Q: What does r2SCAN+rVV10 give for the reaction Ge-Se + H2S → Ge-SH + H-Se of one molecule with one Ge-Se bond in GeSe2 (amorphous) (reactant state with the molecule at the site, one scissile bond of 2.44 Å picked for a low-energy TS, attacked Ge centre bearing 2 Se, departing Se bearing 2 Ge at 94° to the scissile bond) (remark: a learned potential made the glass)?
A: The distance between the attacked Ge and the leaving Se is 2.45 Å, the distance between the attacked Ge and the S of the molecule is 4.07 Å, the distance d(S–H) between the molecule's S and the H being transferred is 1.34 Å and the separation between the departing selenium and the hydrogen being transferred is 3.05 Å.